First-principles data

Formula; Space group; Theory; E_form [eV per atom]
Mg15MnS16; Im-3m; r²SCANh; -1.68